First-principles data

With r2SCAN-D4/SMD//B3LYP-D4, we obtain for the cleavage of the Si–N bond of the silicon nitride cluster model Si(NHSiH3)2(NH2)-NH2 by H3PO4 in aqueous solution (3 further explicit waters, etchant at 1 mol/L, associative path) (remark: this method missed its lab check; ωB97M-V's Si-N barriers are far below those from measured etch rates) a Gibbs free energy barrier at 25 °C (largest rise from the reactants or any preceding minimum) of 21.7 kJ/mol and a per-bond log10 TST rate (rate in s⁻¹) for 1 M etchant at T = 25 °C of 9.0.
Calculations on the aqueous oxidation of the Ga-As bond of Ga(OH)2(H2O)-AsH2 (a cluster model of GaAs) by H2O2 (2 further explicit waters, etchant at 1 mol/L, an alternative to the lowest path found, multistep oxidation) with LC-ωPBE-D3(BJ)/SMD//B3LYP-D4 (remark: this method missed its lab check; the metal has fewer neighbors than in many solids, so may react far more easily than its film; the metal may hold too few waters; ωB97M-V's barriers on metals are below measured ones) yield a Gibbs free energy barrier at 25 °C (largest rise from the reactants or any preceding minimum) of 127.9 kJ/mol.
With ωB97M-V/SMD//B3LYP-D4, we obtain for hydrolytic cleavage of the silicon–oxygen bond of the SiO2 model compound SiF3-OSi(OH)2F facilitated by aqueous H3PO4 (3 further explicit waters, etchant at 1 mol/L, an alternative to the lowest path found, associative path) (remark: this method missed its lab check; rough, as a constrained structure stands in for a saddle) a Gibbs free energy barrier at 25 °C (largest rise from the reactants or any preceding minimum) of 39.0 kJ/mol.
With r2SCAN-D4/SMD//B3LYP-D4, we obtain for the splitting of the Si–H bond of the silicon-mimicking cluster Si(SiH3)3-H by a water molecule with H3PO4 assisting in aqueous media (3 further explicit waters, etchant at 1 mol/L, direct path with no adduct) (remark: this method missed its lab check) a Gibbs free energy barrier at 25 °C (largest rise from the reactants or any preceding minimum) of 133.2 kJ/mol and a per-bond log10 TST rate (rate in s⁻¹) for 1 M etchant at T = 25 °C of -10.5.